Simulation summary

[r2SCAN+rVV10] Bi4Sn3Th8Sr4Sb5 in No. 186: mean E_vac for a set of vacancies = 2.84 eV
[r2SCAN+rVV10, against HSE06's band edges] Y2Pt2O7 in Fd-3m, Ca on Y's site: acceptor transition level of the dopant relative to the valence-band maximum = 0.47 eV, deepest defect transition level, from the nearer of the VBM and CBM = 0.47 eV
[DFT-r2SCAN] Cu11Bi7Sb5S23 in No. 6: computed band gap E_g = 0.00 eV
[DFT-r2SCAN] BaSc31S32 in P4mm: incompressibility = 100 GPa
[the RPA on parting layers (on PBEsol's orbitals, with r2SCAN+rVV10's spacing and relaxation)] Si4B2O11 in No. 2: RPA exfoliation energy = 5.5 meV/Å²
[RPBE] ZrHfO4 in No. 13: RPBE adsorption energy of H = 1.33 eV
[DFT-r2SCAN] ScSbO3 in No. 160: incompressibility = 88 GPa
[DFT-r2SCAN] Pt5SiSb in No. 123: rigidity modulus = 26 GPa, Young modulus = 76 GPa